Calculated properties

anti-Th3P4-type Y4Sb3, substitutional bismuth impurity at the antimony site (Bi_Sb), on 1 of 12 sublattice sites / r²SCAN / energy of substitution 0.61 eV
Al3GaIn4N8 (P3m1, #156), substitutional tin impurity at the aluminum site (Sn_Al) (site 3 of 3), on 1 of 9 sublattice sites / r²SCAN / energy of substitution 3.77 eV
In2S3 (R-3c), Cr substituting for In, 1 in 12 / PET-OMat-S (machine-learned potential) / energy of substitution -0.12 eV
Al3Zr12Mg (P4/mmm, #123), substitutional lead impurity at the aluminum site (Pb_Al) (site 2 of 2), on 1 of 6 sublattice sites / vdW-DF2 (remark: doubtful: it includes the strain energy of another functional's geometry) / energy of substitution 1.15 eV